Computed values

Calculations on monoclinic Li₅SbO₅ (C2/m) with r2SCAN+rVV10 yield a self-trapping energy of the electron polaron of 0.10 eV, an energy of the self-trapped electron level below the conduction band edge of 1.72 eV and an EST (electron localised on a metal or metalloid) of 0.10 eV.
Calculations on monoclinic AlRb₃O₃ (C2/m) with DFT-r2SCAN (remark: no self-trapped carrier was found) yield a self-trapping energy of the electron polaron of 0.00 eV.